Calculated properties

We ran DFT (PBE) on rhombohedral As1 In4 P2 Sb1 (space group #160) and found that its cell volume per atom is 29.6 Å³ per atom. We ran DFT (PBE) on HfTi3O8 (space group Cm) (-0.5% biaxial strain in the (100) plane) and found that its calculated minimum vertical band gap is 2.915 eV. We ran PBE+D3(BJ) on trigonal Pt1 S3 Se1 Sn1 (space group #156) (+1.6% biaxial strain in the (0001) plane) and found that its cell volume per atom is 21.4 Å³ per atom. When monoclinic Al1 B2 N2 P1 (space group #8) (-0.5% biaxial strain in the (001) plane) is calculated with PBE+D3(BJ), the cell volume per atom is 11.1 Å³ per atom. When tetragonal Cd2 Hg1 S3 (space group #119) (-2% biaxial strain in the (001) plane) is calculated with PET-OMat-S+D3(BJ) (machine-learned potential), the strain energy per atom is 2.825 meV per atom and the average in-plane stress (tensile positive) is -0.885 GPa. When B2 LuIr (space group #221) (+1% biaxial strain in the (001) plane, other dimensions held) is calculated with DFT (r2SCAN), the ⟨dNN⟩ is 2.914 Å, the d_min(Ir–first shell) is 2.914 Å and the distance from Ir to its farthest first-shell neighbor is 2.914 Å. When a 2D form of Se2 Te2 V1 Zr1 is calculated with DFT (PBEsol) (remark: doubtful), the magnetic moment per atom is 0.23 μB per atom. When monoclinic Li1 O6 Sc1 Zr2 (space group #12) is calculated with DFT (LDA), the formation enthalpy is -3.50 eV/atom. When Sr2TiSnO6 (space group I4/m) is calculated with DFT (r2SCAN), the conduction-band effective mass is 0.61 mₑ. When tetragonal In1 N2 Y1 (space group #123) is calculated with DFT (LDA), the C44 is 109.0 GPa. When tetragonal Ba1 Ca1 O6 Ti2 (space group #121) is calculated with DFT (PBEsol), the conduction-band effective mass is 1.05 mₑ. When WMo2ReS8 (space group Pmm2) (+1% uniaxial strain along [100]) is calculated with PBE+D3(BJ), the cell volume per atom is 17.3 Å³ per atom.